First-principles data

Task: estimate the r2SCAN+rVV10 result for Ru(C5H5)2 adsorbed on the clean Ta(110) surface (coverage 0.81 per nm², intact) (remark: partly dissociated, with a bond stretched by over 18%).
Answer: maximum change in Ru–C bond length upon adsorption 2.425 Å, largest change in C-C bond length on adsorption 0.150 Å and maximum change in C–H bond length upon adsorption 0.031 Å